| Compound | Symmetry | System | Method | Remark | Result |
|---|---|---|---|---|---|
| cubic perovskite potassium nickel trifluoride | - | +0.75% isotropic strain within the (001) plane | MACE-MPA-0 (machine-learned potential) | not the ground state | E_strained − E_unstrained 0.607 meV/atom; mean in-plane stress (negative in compression) 0.945 GPa |
| ordered Mg0.5Zn0.5Sn2O5 | Amm2 | -1% isotropic strain within the (001) plane | rigid-ion Morse (force field) | - | E_strained − E_unstrained 2.571 meV/atom; mean in-plane stress (negative in compression) -3.217 GPa |
| Cu2CdSnO4 | C2/m | -1% isotropic strain within the (001) plane | MACE-MPA-0+D3(BJ) (machine-learned potential) | - | E_strained − E_unstrained 1.770 meV/atom; mean in-plane stress (negative in compression) -1.993 GPa |
| carbon (C) | Fd-3m | +1.5% isotropic strain within the (001) plane | CHGNet 0.3.0+D3(BJ) (machine-learned potential) | - | E_strained − E_unstrained 5.082 meV/atom; mean in-plane stress (negative in compression) 8.752 GPa |
| RhCu2Al6 | C2/m | uniaxially strained by +2% along [100], zero transverse strain | PBE | - | E_strained − E_unstrained 3.541 meV/atom; axial stress under uniaxial loading (tensile positive) 3.489 GPa |
| zirconium molybdate (ZrMo2O8) | P-3m1 | +1.5% isotropic strain within the (0001) plane | PBE+D3(BJ) | - | E_strained − E_unstrained 2.645 meV/atom; mean in-plane stress (negative in compression) 1.502 GPa |
| KCo2Hg9 | P6/mmm | under uniaxial strain of +1% in the [1-100] direction | PET-OMat-S (machine-learned potential) | - | E_strained − E_unstrained 0.240 meV/atom; axial stress under uniaxial loading (tensile positive) 0.277 GPa |
| ordered Ba0.5Ca0.5Sb2 | Pm | -3% biaxial (100) strain at constant perpendicular cell length | PET-OMAD-S (machine-learned potential) | - | E_strained − E_unstrained 15.99 meV/atom; mean in-plane stress (negative in compression) -2.940 GPa |
| Li2CdZnP2 | R3m | +1% biaxial strain in the (0001) plane | PBEsol | - | E_strained − E_unstrained 1.346 meV/atom; mean in-plane stress (negative in compression) 1.365 GPa |
| ordered W0.75Mo0.25 | P2/m | under uniaxial strain of +1.5% in the [100] direction | LDA | doubtful | E_strained − E_unstrained 3.651 meV/atom |
| ordered Hg0.75Zn0.25Se0.5Te0.25S0.25 | Pm | +2% isotropic strain within the (001) plane | WC | - | E_strained − E_unstrained 5.490 meV/atom; mean in-plane stress (negative in compression) 1.558 GPa |
| rhombohedral germanium monotelluride | - | -0.8% isotropic strain within the (11-20) plane | PET-OMat-S (machine-learned potential) | - | E_strained − E_unstrained 0.691 meV/atom; mean in-plane stress (negative in compression) -0.507 GPa |
| ordered Mo0.75W0.25S2 | Pmm2 | +0.8% isotropic strain within the (010) plane | CHGNet 0.3.0+D3(BJ) (machine-learned potential) | - | E_strained − E_unstrained 1.645 meV/atom; mean in-plane stress (negative in compression) 1.977 GPa |
| BaMoP2O8 | C2/m | uniaxially strained by +2% along [001], zero transverse strain | MACE-MPA-0 (machine-learned potential) | - | E_strained − E_unstrained 1.972 meV/atom; axial stress under uniaxial loading (tensile positive) 2.152 GPa |
| ordered Ba0.5Sr0.5TiO3 | Fm-3m | +3% isotropic strain within the (001) plane | WC | - | E_strained − E_unstrained 23.26 meV/atom; mean in-plane stress (negative in compression) 9.540 GPa |
| PdNiGeSi | Pmc21 | uniaxially strained by +2.4% along [100], zero transverse strain | PET-OMat-S (machine-learned potential) | - | E_strained − E_unstrained 3.649 meV/atom; axial stress under uniaxial loading (tensile positive) 3.367 GPa |